Simulation summary

Q: What does DFT (PBEsol) give for B6As5Sb (Cm) (ε_biax = +2% in the (001) plane, all other strains zero)?
A: The m_e* is 0.29 m_0.